Simulation summary

1. trigonal MoSe₃TeW in P3m1, No. 156, neutral missing selenium atom (site 2 of 3), relative to the pure elements, supercell of 24 atoms: DFT (LDA) (remark: doubtful: it includes the strain energy of another functional's geometry) formation enthalpy 3.76 eV
2. PtNiSi2 in P4mm, neutral Si vacancy (next to 2 Ni, 4 Pt and 4 Si), 32-atom cell, from the pure elements: MACE-MPA-0 (machine-learned potential) formation enthalpy 0.91 eV
3. ZrTiN2 in R-3m, neutral Zr-on-Ti antisite, 28-atom cell, from the pure elements: SevenNet-0 (machine-learned potential) formation enthalpy 0.17 eV
4. orthorhombic Mg₅O₆Zn in Cmmm, No. 65, neutral missing magnesium atom (site 2 of 3), relative to the pure elements, supercell of 24 atoms: DFT-PBEsol formation enthalpy 8.17 eV
5. TaNbC2 in P-6m2, neutral Nb-on-Ta antisite, 36-atom cell, from the pure elements: MACE-MPA-0 (machine-learned potential) formation enthalpy 0.05 eV
6. trigonal AlAsIn₂Sb₂ in P3m1, No. 156, neutral arsenic-on-indium antisite defect (next to 4 Sb), relative to the pure elements, supercell of 24 atoms: SCAN (remark: doubtful: it includes the strain energy of another functional's geometry) formation enthalpy 1.32 eV
7. hexagonal titanium monosulfide (TiS) in P6̄m2, No. 187, neutral missing sulfur atom, supercell of 36 atoms, under titanium-rich conditions: PET-OMat-S (machine-learned potential) formation enthalpy 1.03 eV
8. tetragonal HfO₄W in P4/mmm, No. 123, neutral hafnium-on-tungsten antisite defect, relative to the pure elements, supercell of 24 atoms: PET-OMAD-S (machine-learned potential) formation enthalpy -5.91 eV
9. hexagonal Nb₄Se₈V in P6₃/mmc, No. 194, neutral vanadium-on-niobium antisite defect (site 2 of 2), relative to the pure elements, supercell of 26 atoms: DFT-r2SCAN (remark: doubtful: it includes the strain energy of another functional's geometry) formation enthalpy 0.67 eV
10. tetragonal GeO₄Si in P4̄2₁m, No. 113, neutral missing silicon atom, relative to the pure elements, supercell of 24 atoms: DFT-PBEsol formation enthalpy 14.34 eV
11. orthorhombic MgO₄Zn₃ in Pmm2, No. 25, neutral zinc-on-magnesium antisite defect, relative to the pure elements, supercell of 32 atoms: DFT-r2SCAN formation enthalpy 2.52 eV
12. CoNi3Si8 in Cmmm, neutral Si-on-Ni antisite (site 1 of 2), 24-atom cell, from the pure elements: DFT-PBE formation enthalpy 3.04 eV
13. tetragonal As₂Mg₃O₂Pb₂ in I4/mmm, No. 139, neutral missing magnesium atom (4-fold site), relative to the pure elements, supercell of 36 atoms: DFT-PBEsol formation enthalpy 5.30 eV
14. Al in Fm-3m, neutral Al vacancy, 27-atom cell, from the pure elements: DFT-PBEsol (remark: doubtful) formation enthalpy 0.72 eV [observed: Al (Fm-3m): vacancy formation energy 0.7 eV (approximate value)]
15. monoclinic AlGaIn₂N₄ in Pm, No. 6, neutral aluminum-on-indium antisite defect (site 2 of 2), relative to the pure elements, supercell of 32 atoms: PET-OMat-S (machine-learned potential) formation enthalpy -3.00 eV
16. trigonal AlCuSb₂Te₅ in P3m1, No. 156, neutral aluminum-on-copper antisite defect, relative to the pure elements, supercell of 36 atoms: PBE+D3(BJ) formation enthalpy -0.53 eV